compound; space group; functional; result
monoclinic Au5Sb; C2/m, monoclinic; DFT-r2SCAN; "Au–Au nearest-neighbor distance 2.91 Å; closest Au–Sb contact distance 2.95 Å"
monoclinic ordered Ba3PBr1.5Cl0.5; C2/m, monoclinic; r2SCAN+rVV10; "closest Ba–P contact distance 3.06 Å; closest Ba–Cl contact distance 3.22 Å; closest Ba–Br contact distance 3.33 Å"
orthorhombic Sr2PdPtBi4; Amm2, orthorhombic; r2SCAN+rVV10; "closest Pd–Bi contact distance 2.68 Å; closest Pt–Bi contact distance 2.69 Å; closest Sr–Bi contact distance 3.53 Å"
Sr2Mg5Al5; Pmmm; DFT-r2SCAN; "closest Mg–Al contact distance 2.88 Å; Mg–Mg nearest-neighbor distance 2.95 Å; closest Sr–Mg contact distance 3.33 Å"
orthorhombic Sr2Pd4Sn3; Cmce, orthorhombic; DFT-r2SCAN; "closest Pd–Sn contact distance 2.74 Å; closest Sr–Pd contact distance 3.02 Å"
monoclinic Ba2Np3S8; C2/m, monoclinic; r2SCAN+rVV10; "closest Np–S contact distance 2.65 Å; closest Ba–S contact distance 3.08 Å"
monoclinic Ti7Mn2; C2/m, monoclinic; DFT-r2SCAN; closest Ti–Mn contact distance 2.47 Å
orthorhombic Pb2Cu3O2(NO3)2(SeO3)2; Cmc21, orthorhombic; r2SCAN+U+rVV10; "closest N–O contact distance 1.25 Å; closest Se–O contact distance 1.70 Å; closest Cu–O contact distance 1.91 Å; closest Pb–O contact distance 2.38 Å"